Computed values

Crystal	System	Method	Remark	Result
bare Ru(0001)	surface Ru atom (bonded to H and 9 Ru, and to Cl of the adsorbate; 0.1 Å above the adsorbate-free surface's top heavy atom) beside the adsorbed product of the step SiH2Cl* → SiH2* + Cl* (earlier: SiH2Cl2 dissociates at its bond to Cl), coverage 0.99 per nm²	PBEsol ΔSCF on r2SCAN+rVV10 geometries	its lab check passed, but had no case like this; two H had left the Si atom beforehand, which the equation doesn't show; the product may have lower forms	Ru 3d5/2 core-level binding energy relative to EF (calibrated against one experimental peak) 279.83 eV; Ru 3d5/2 core-level shift with respect to the substrate line -0.17 eV
bare RuAl(110)	surface Ru atom (bonded to 6 Al and 4 Ru, and to F of the adsorbate; level with the adsorbate-free surface's top heavy atom) beside intact adsorbed WF6, coverage 1.00 per nm²	RPBE ΔSCF on r2SCAN+rVV10 geometries	its lab check passed, but had no case like this; partly dissociated, with a bond stretched by over 18%; its calibration, in a metal, may not carry over; at best metastable, as a reacted form is lower	Ru 3d5/2 core-level binding energy relative to EF (calibrated against one experimental peak) 278.67 eV